r2SCAN run on LiSCN [Pnma], (011) surface finished: surface energy = 0.1 J/m2
r2SCAN run on ThZn12 [I4/mmm], (100) surface finished: surface energy = 1.1 J/m2
r2SCAN+rVV10 run on Cd2InBi5 [C2/m], (110) surface plane (remark: perhaps lowered by a distortion) finished: surface energy = 0.4 J/m2
r2SCAN run on Sc5Rh2Al4 [Pbam], (170) surface finished: surface energy = 1.7 J/m2
r2SCAN+rVV10 run on La4Ni2Ru [I-42d], (101) surface plane, no spin finished: surface energy = 0.9 J/m2
r2SCAN run on Lu2RhHg [P4/mmm], (102) surface plane finished: surface energy = 1.2 J/m2
r2SCAN run on ZnGaAlSe4 [I-4], (101) surface plane finished: surface energy = 0.5 J/m2
r2SCAN run on Te2O5 [P21], (101) surface plane finished: surface energy = 0.7 J/m2
r2SCAN run on Sr2Cu2ThS5 [C2/m], (10-1) surface finished: surface energy = 0.4 J/m2
r2SCAN run on YNiZn [Pnma], (201) surface, no spin finished: surface energy = 1.4 J/m2
r2SCAN run on AuAsN2 [I-42d], (114) surface plane (remark: perhaps lowered by a distortion) finished: surface energy = 0.3 J/m2
r2SCAN+rVV10 run on BaSrGdNbO6 [P21], (110) surface plane finished: surface energy = 1.2 J/m2
r2SCAN run on Zr3SiC [Cmcm], (001) surface plane finished: surface energy = 2.2 J/m2
r2SCAN run on LuInO3 [P63cm], (10-10) surface plane finished: surface energy = 1.2 J/m2
r2SCAN run on Co2NiGe2 [Pmma], (010) surface plane finished: surface energy = 1.7 J/m2
r2SCAN+rVV10 run on Sc5Ru [C2/m], (100) surface plane finished: surface energy = 1.2 J/m2
r2SCAN run on Ta2N [P42/mnm], (111) surface plane finished: surface energy = 2.2 J/m2
r2SCAN run on Zr4Ti3 [P63/m], (10-12) surface plane finished: surface energy = 2.0 J/m2
r2SCAN run on Ba2In [Pnma], (101) surface plane finished: surface energy = 0.4 J/m2
r2SCAN run on Ti2Ni2In [P42/mnm], (212) surface plane, no spin finished: surface energy = 1.9 J/m2
r2SCAN run on Li2PtIn [F-43m], (331) surface plane finished: surface energy = 0.9 J/m2
r2SCAN+rVV10 run on Cu2CdGeTe2S2 [Fmm2], (111) surface plane finished: surface energy = 0.5 J/m2
r2SCAN+rVV10 run on Hf2TcPd [Fm-3m], (111) surface plane finished: surface energy = 2.5 J/m2
r2SCAN+rVV10 run on clinopyroxene ZnSiO3 [C2/c], (130) surface finished: surface energy = 1.2 J/m2
r2SCAN run on Cd2GeS4 [I-42m], (101) surface plane finished: surface energy = 0.3 J/m2
r2SCAN+rVV10 run on K6PtSb2 [R-3m], (10-10) surface plane (remark: may be polar) finished: surface energy = 0.3 J/m2
r2SCAN run on Ca7MgV8O16 [C2/m], (13-1) surface plane (remark: may be polar) finished: surface energy = 1.2 J/m2
r2SCAN+rVV10 run on Ba2LaBiO6 [C2/m], (111) surface plane finished: surface energy = 1.1 J/m2
r2SCAN run on K3Ca2TaO6 [C2/m], (10-1) surface plane finished: surface energy = 0.6 J/m2
r2SCAN run on YHgCd2 [Cmcm], (110) surface plane finished: surface energy = 0.8 J/m2
r2SCAN run on CoNi3Ge4 [Pm], (001) surface plane finished: surface energy = 1.6 J/m2
r2SCAN+rVV10 run on Li2B2Se5 [Cmcm], (111) surface plane finished: surface energy = 0.2 J/m2